Task: estimate the PBE result for a (010)-oriented surface of HgPb₃SeTe₃ (space group Amm2, orthorhombic) (18.2 Å thick).
Answer: electron affinity 3.89 eV